First-principles data

| Formula | Symmetry | System | Functional | Remark | Bulk elastic modulus [GPa] |
|---|---|---|---|---|---|
| rhombohedral HfS3Se3Zr2 | R3 | - | PET-MAD-S 1.6+D3(BJ) (machine-learned potential) | - | 36 |
| monoclinic MoSe8Ti2Zr | P2/m | - | r²SCAN+rVV10 | doubtful | 36 |
| tetragonal CdCs2Sb2Sr | P-4m2 | - | DFT (PBEsol) | - | 19 |
| rhombohedral C2Ge6Si7Sn | R3m | - | PET-OMat-S (machine-learned potential) | - | 80 |
| CdMnSi | P4/nmm | - | DFT (PBEsol) | not the ground state | 119 |
| GaSnBi | I4mm | - | DFT (PBEsol) | - | 56 |
| orthorhombic La3Pb7 | Cmmm | - | DFT (r2SCAN) | - | 50 |
| monoclinic AsAu3Ba6Sb2 | C2/c | - | DFT (PBEsol) | - | 38 |
| tetragonal FeNi3 | I4/mmm | - | DFT (r2SCAN) | - | 209 |
| tetragonal AlAuCu2 | P4/mmm | - | EAM (force field) | - | 113 |
| rhombohedral Ag2F3LiMoO3 | R3 | - | PET-OMat-S (machine-learned potential) | - | 56 |
| cubic AlCoMnRh | F-43m | - | DFT (PBEsol) | - | 211 |
| hexagonal Ni5Sn | P-62m | - | DFT (r2SCAN) | doubtful | 189 |
| trigonal Ba2PbS3 | P-3m1 | - | SevenNet-0 (machine-learned potential) | - | 44 |
| orthorhombic Ag2S3Si | Cmc21 | - | PET-MAD-S 1.6 (machine-learned potential) | - | 51 |
| BaCa3Te4 | Cmmm | - | MACE-MPA-0 (machine-learned potential) | - | 35 |
| trigonal Al2Co8TaW | P3m1 | - | EAM (force field) | - | 157 |
| rhombohedral Mn2V2W | R-3m | - | DFT (PBEsol) | - | 264 |
| orthorhombic Al6CuPt3Ti2 | Cmmm | - | PET-OMat-S (machine-learned potential) | - | 144 |
| hexagonal AgAlY | P-62m | - | PET-OMat-S (machine-learned potential) | - | 76 |
| LaBi2 | Pnma | - | SevenNet-l3i5 (machine-learned potential) | - | 51 |
| tetragonal Cu5GaZn4 | P4/mmm | - | DFT (PBEsol) | - | 133 |
| cubic CdCu7 | Fm-3m | - | DFT (r2SCAN) | - | 143 |
| rhombohedral Hg3Se2Te2Zn | R3m | on the lattice of Cd3ZnSe2Te2 | DFT (PBEsol) | - | 52 |